Calculated properties

Task: estimate the r2SCAN meta-GGA result for LaScTa2O8 (P2) (lattice parameters set to YScTa2O8 values).
Answer: mean NN distance 1.958 angstrom and La-site bond length averaged over the 6 nearest neighbours 2.354 angstrom

Task: estimate the DFT (PBE) result for LaMnPd (Imma) (lattice parameters set to LaMnCo values).
Answer: mean NN distance 2.736 angstrom and Pd-site bond length averaged over the 12 nearest neighbours 2.873 angstrom

Q: What does DFT (PBE) give for titanium aluminide (P-6m2) (ε_biax = +3% in the (0001) plane, all other strains zero)?
A: The mean NN distance is 2.885 angstrom, the minimum distance from Al to its nearest neighbors is 2.885 angstrom and the largest Al–ligand distance in the first coordination shell is 2.966 angstrom.

Q: What does DFT-LDA give for Ta2VN3 (P-6) (-2.25% biaxial strain in the (0001) plane, other dimensions held)?
A: The mean NN distance is 2.009 angstrom, the minimum distance from V to its nearest neighbors is 2.026 angstrom and the largest V–ligand distance in the first coordination shell is 2.026 angstrom.

Task: estimate the DFT (PBEsol) result for silver thiogallate (I-42d) (lattice parameters set to AgGaSe2 values).
Answer: mean NN distance 2.452 angstrom and S-site bond length averaged over the 4 nearest neighbours 2.519 angstrom

Q: What does r2SCAN+D3(BJ) give for titanium(IV) sulfide (P6_3mc) (lattice parameters set to SnS2 values)?
A: The mean NN distance is 2.483 angstrom and the Ti-site bond length averaged over the 6 nearest neighbours is 2.484 angstrom.

Task: estimate the DFT (PBEsol) result for Sr4Sb2O (I4/mmm) (lattice parameters set to Ca4Sb2O values).
Answer: mean NN distance 2.654 angstrom and average distance from the Sr site to its first coordination shell 2.454 angstrom

Q: What does DFT (PBE) give for a sheet of GeSe (+1% biaxial strain in its plane)?
A: The mean NN distance is 2.538 angstrom, the thickness excluding van der Waals radii is 2.585 angstrom, the minimum distance from Se to its nearest neighbors is 2.538 angstrom and the largest Se–ligand distance in the first coordination shell is 2.672 angstrom.

Task: estimate the DFT (PBEsol) result for calcium phosphide (P-3m1) (under uniaxial strain of +2% in the [11-20] direction, other dimensions fixed).
Answer: mean NN distance 2.873 angstrom, minimum distance from Ca to its nearest neighbors 2.822 angstrom and largest Ca–ligand distance in the first coordination shell 3.502 angstrom

Q: What does DFT (PBEsol) give for ordered Zr0.75Hf0.25O2 (P-4m2) (ε_biax = +3% in the (110) plane, all other strains zero)?
A: The mean NN distance is 2.072 angstrom, the minimum distance from O to its nearest neighbors is 2.072 angstrom and the largest O–ligand distance in the first coordination shell is 2.074 angstrom.

Q: What does PBE+D3(BJ) give for MoReS2Se2 (Cm) (ε_biax = +3% in the (100) plane, all other strains zero)?
A: The mean NN distance is 2.433 angstrom, the minimum distance from Se to its nearest neighbors is 2.540 angstrom and the largest Se–ligand distance in the first coordination shell is 2.605 angstrom.

Task: estimate the DFT (PBEsol) result for ordered HgSe0.75S0.25 (P-43m) (lattice parameters set to Cd4Se3S values).
Answer: mean NN distance 2.569 angstrom and Hg-site bond length averaged over the 4 nearest neighbours 2.602 angstrom

Task: estimate the DFT (PBE) result for Tl6Sb5Bi (P-4m2) (-3% uniaxial strain along [100], other dimensions held).
Answer: mean NN distance 2.920 angstrom, minimum distance from Tl to its nearest neighbors 2.911 angstrom and largest Tl–ligand distance in the first coordination shell 2.986 angstrom

Task: estimate the DFT (PBEsol) result for SnGe3C4 (P3m1) (on the lattice of SnSi3C4).
Answer: mean NN distance 1.929 angstrom and Ge-site bond length averaged over the 4 nearest neighbours 1.938 angstrom

Q: What does rVV10 give for SnGe3TeSe3 (Pm) (+2.4% biaxial strain in the (001) plane, other dimensions held)?
A: The mean NN distance is 2.675 angstrom, the minimum distance from Te to its nearest neighbors is 2.833 angstrom and the largest Te–ligand distance in the first coordination shell is 2.857 angstrom.

Task: estimate the DFT (PBEsol) result for ordered NiGe0.25Si0.75 (R3) (ε_biax = -1.5% in the (11-20) plane, all other strains zero).
Answer: mean NN distance 2.340 angstrom, minimum distance from Si to its nearest neighbors 2.315 angstrom and largest Si–ligand distance in the first coordination shell 2.796 angstrom

Task: estimate the r2SCAN meta-GGA result for spinel nickel chromite (Fd-3m) (ε_biax = +4.5% in the (001) plane, all other strains zero).
Answer: mean NN distance 2.025 angstrom, minimum distance from Ni to its nearest neighbors 2.040 angstrom and largest Ni–ligand distance in the first coordination shell 2.040 angstrom

Q: What does DFT (PBE) give for Pb3SnTi2O9 (P-3m1)?
A: The mean NN distance is 2.114 angstrom and the length of lattice vector a is 5.682 angstrom.

Task: estimate the rev-vdW-DF2 result for a sheet of SnZnSeTe.
Answer: mean NN distance 2.615 angstrom, thickness excluding van der Waals radii 9.231 angstrom, length of lattice vector a 4.243 angstrom, b-axis lattice constant 4.647 angstrom and Zn-site bond length averaged over the 3 nearest neighbours 2.528 angstrom

Task: estimate the DFT (PBEsol) result for KO4I (I4_1/a) (remark: doubtful).
Answer: mean NN distance 1.980 angstrom and I-site bond length averaged over the 4 nearest neighbours 1.822 angstrom

Task: estimate the DFT (PBEsol) result for In2Al2PBi3 (Pmm2) (+0.75% shear deformation between [001] and [100]).
Answer: mean NN distance 2.619 angstrom, minimum distance from Bi to its nearest neighbors 2.731 angstrom and largest Bi–ligand distance in the first coordination shell 2.877 angstrom

Task: estimate the DFT (PBE) result for CdHgS2 (Pmm2) (-3% biaxial strain in the (100) plane, other dimensions held).
Answer: mean NN distance 2.528 angstrom, minimum distance from Cd to its nearest neighbors 2.520 angstrom and largest Cd–ligand distance in the first coordination shell 2.523 angstrom

Task: estimate the r2SCAN meta-GGA result for NbHg (Pmma) (lattice parameters set to NbRh values).
Answer: mean NN distance 2.755 angstrom and Hg-site bond length averaged over the 12 nearest neighbours 2.815 angstrom

Task: estimate the DFT (PBEsol) result for Ag2CuSn (Pmn2_1) (+4.5% shear deformation between [001] and [100]).
Answer: mean NN distance 2.779 angstrom, minimum distance from Sn to its nearest neighbors 2.769 angstrom and largest Sn–ligand distance in the first coordination shell 2.971 angstrom

Q: What does r2SCAN meta-GGA give for ThOs2B2 (Fddd) (ε_biax = +1.5% in the (010) plane, all other strains zero)?
A: The mean NN distance is 2.275 angstrom, the minimum distance from B to its nearest neighbors is 2.124 angstrom and the largest B–ligand distance in the first coordination shell is 2.180 angstrom.

Task: estimate the DFT (PBEsol) result for ordered Sn0.125Si0.875C (R3m) (+1.2% shear deformation between [0001] and [1-100]).
Answer: mean NN distance 1.894 angstrom, minimum distance from C to its nearest neighbors 1.841 angstrom and largest C–ligand distance in the first coordination shell 2.045 angstrom

Q: What does PBE+D3(BJ) give for TiSnSe4 (P-3m1) (ε_biax = +1.5% in the (0001) plane, all other strains zero)?
A: The mean NN distance is 2.650 angstrom, the minimum distance from Sn to its nearest neighbors is 2.701 angstrom and the largest Sn–ligand distance in the first coordination shell is 2.701 angstrom.

Task: estimate the PBE+D3(BJ) result for Ge3S2Se4 (P3m1) (lattice parameters set to Sn3S2Se4 values).
Answer: mean NN distance 2.598 angstrom and Ge-site bond length averaged over the 6 nearest neighbours 2.605 angstrom

Q: What does DFT (PBEsol) give for MgZnGaAl3O8 (R3m) (+1.6% biaxial strain in the (0001) plane, other dimensions held)?
A: The mean NN distance is 1.949 angstrom, the minimum distance from O to its nearest neighbors is 1.931 angstrom and the largest O–ligand distance in the first coordination shell is 2.005 angstrom.

Q: What does r2SCAN meta-GGA give for AgAl (Pm) (ε_biax = +3% in the (001) plane, all other strains zero)?
A: The mean NN distance is 2.815 angstrom, the minimum distance from Ag to its nearest neighbors is 2.751 angstrom and the largest Ag–ligand distance in the first coordination shell is 3.023 angstrom.

Task: estimate the DFT (PBEsol) result for rock salt indium(III) nitride (+2.25% shear deformation between [110] and [001]).
Answer: mean NN distance 2.320 angstrom, minimum distance from N to its nearest neighbors 2.320 angstrom and largest N–ligand distance in the first coordination shell 2.320 angstrom

Q: What does DFT (PBEsol) give for lanthanum cuprate (I4/mmm) (lattice parameters set to Nd2CuO4 values)?
A: The mean NN distance is 2.149 angstrom and the La-site bond length averaged over the 4 nearest neighbours is 2.300 angstrom.